Calculated properties

| crystal | space group | case | theory | remark | formation energy [eV] |
|---|---|---|---|---|---|
| Sc2RhGa8 intermetallic | P4/mmm, #123 | neutral Va_Ga (site 1 of 3), 33-atom cell, chemical potentials of the pure elements | DFT-r2SCAN | - | 0.7 |
| Na2MnSiSe4 | P-4, #81 | neutral Mn_Na (site 1 of 3), 32-atom cell, chemical potentials of the pure elements | DFT-HSE06 | doubtful: it includes the strain energy of another functional's geometry | 2.2 |
| HfIrCu4 intermetallic | F-43m, #216 | neutral Va_Cu, 24-atom cell, chemical potentials of the pure elements | r2SCAN+SOC | doubtful: it includes the strain energy of another functional's geometry | 1.0 |
| Ga5N4P | R3m, #160 | neutral Ga_i, 30-atom cell, chemical potentials of the pure elements | DFT (LDA) | doubtful: it includes the strain energy of another functional's geometry | 3.7 |
| La4SbTe7 | P-4m2, #115 | neutral Va_La (next to 9 Te), 24-atom cell, chemical potentials of the pure elements | WC | doubtful: it includes the strain energy of another functional's geometry | 5.8 |
| Mg14InBi intermetallic | P4/mmm, #123 | neutral Va_Mg (site 5 of 5), 32-atom cell, chemical potentials of the pure elements | DFT-HSE06 | doubtful: it includes the strain energy of another functional's geometry | 0.6 |
| Ti2CrTa3C6 | C2/m | neutral Ta vacancy (site 1 of 2), 24-atom cell, from the pure elements | vdW-DF-cx | doubtful: it includes the strain energy of another functional's geometry | 6.0 |
| Tl3BO3 | P63/m | neutral O vacancy, 28-atom cell, from the pure elements | r2SCAN+rVV10 | doubtful: it includes the strain energy of another functional's geometry | 5.1 |
| Ni2Cu5Al intermetallic | Pbam, #55 | neutral Al_Ni, 32-atom cell, chemical potentials of the pure elements | DFT-PBEsol | - | 0.1 |
| IrPt7 intermetallic | Fm-3m, #225 | neutral H_i, supercell of 32 atoms, under iridium-rich conditions | DFT-PBEsol | - | 0.4 |
| chromium manganese indium nitride CrMn2InN | Cmmm, #65 | neutral Mn_Cr, 30-atom cell, chemical potentials of the pure elements | DFT-PBEsol | doubtful | 0.0 |
| CaYAgIn intermetallic | F-43m, #216 | neutral Y_Ca, 32-atom cell, chemical potentials of the pure elements | DFT-PBEsol | - | -0.2 |
| HfAuAl intermetallic | P-6m2, #187 | neutral Va_Hf, 36-atom cell, chemical potentials of the pure elements | PET-OMAD-S (machine-learned potential) | - | 2.3 |
| ordered Ga0.2Al0.8Sb | I-4, #82 | neutral Ga_Al, 30-atom cell, chemical potentials of the pure elements | DFT-PBEsol | - | 0.0 |
| sodium actinium bismuth selenide Na2AcBiSe4 | P2/m, #10 | neutral Bi_Ac, 32-atom cell, chemical potentials of the pure elements | optB86b-vdW | doubtful: it includes the strain energy of another functional's geometry | 4.0 |
| Sc8As3Te3Se | R-3m, #166 | neutral H_i, 30-atom cell, chemical potentials of the pure elements | mBEEF | doubtful: it includes the strain energy of another functional's geometry | -0.5 |
| ZrS2Br2 | - | neutral Va_Zr in a sheet, 30-atom cell, chemical potentials of the pure elements | DFT-HSE06 | - | 8.8 |
| TaNbCu3Al3 intermetallic | P4mm, #99 | neutral Va_Cu (next to 4 Al, 4 Cu and 4 Nb), 32-atom cell, chemical potentials of the pure elements | DFT-r2SCAN | - | 1.4 |
| Ba2Ag4Sn3Bi intermetallic | P-4m2, #115 | neutral Bi_Ag (site 2 of 3), 30-atom cell, chemical potentials of the pure elements | DFT-r2SCAN | doubtful | 0.0 |
| Ca2HfZrSb4 | P2/m | neutral Sb-on-Hf antisite, 32-atom cell, from the pure elements | MS-PBEl | doubtful: it includes the strain energy of another functional's geometry | 1.9 |
| FePd7 | Fm-3m | neutral Pd vacancy (next to 12 Pd), 32-atom cell, Fe-rich | r2SCAN+rVV10 | - | 1.5 |
| Pb6S2Se3Te | P-3m1, #164 | neutral Va_S, 36-atom cell, chemical potentials of the pure elements | PET-MAD-S 1.6 (machine-learned potential) | - | 2.7 |
| Ca2RhAl3 | R-3m | neutral Al vacancy, 24-atom cell, from the pure elements | DFT-HSE06 | doubtful: it includes the strain energy of another functional's geometry | 1.7 |
| ordered Hg0.375Zn0.625S0.5Se0.5 | Pm, #6 | neutral Va_Se (site 2 of 4), 32-atom cell, chemical potentials of the pure elements | DFT-PBEsol | - | 1.7 |
| BaMgIn3 | I4mm | neutral C interstitial, 25-atom cell, from the pure elements | PET-OMat-S (machine-learned potential) | - | 2.8 |
| chromium silicide CrSi | P4/nmm, #129 | neutral C_i, supercell of 32 atoms, under chromium-rich conditions | DFT-PBEsol | - | 2.0 |
| Ga5AlPSb5 | P1 | neutral Al-on-Sb antisite (site 2 of 5), 24-atom cell, from the pure elements | MACE-MPA-0 (machine-learned potential) | - | 1.1 |
| potassium yttrium bismuth sulfide K2YBiS4 | P2/m, #10 | neutral Va_K (site 1 of 2), 32-atom cell, chemical potentials of the pure elements | SevenNet-0 (machine-learned potential) | - | 2.3 |
| Pt3Au2 | P-3m1 | neutral Au vacancy, 35-atom cell, Au-rich | OFR2 | doubtful: it includes the strain energy of another functional's geometry | 0.7 |
| gadolinium bismuth oxide Gd6BiO12 | R-3, #148 | neutral O_i, 38-atom cell, chemical potentials of the pure elements | DFT-HSE06 | doubtful: it includes the strain energy of another functional's geometry | 0.7 |
| indium gallium aluminum phosphide In2GaAl4P7 | Cm, #8 | neutral Ga_Al (site 3 of 4), 28-atom cell, chemical potentials of the pure elements | DFT (LDA) | doubtful: it includes the strain energy of another functional's geometry | 0.5 |
| ordered CdS0.6Se0.4 | C2, #5 | neutral Va_S (site 2 of 2), 30-atom cell, chemical potentials of the pure elements | r2SCAN+D3(BJ) | - | 3.1 |